Calculated properties

formula  space group  system  method  remark  lowest zone-center optical phonon frequency (negative if imaginary) [cm-1]
cubic perovskite KSnI3  Pm-3m  at 4 GPa  r2SCAN meta-GGA  doubtful: the k-mesh, or the interpolation on it, may be too coarse  -27.16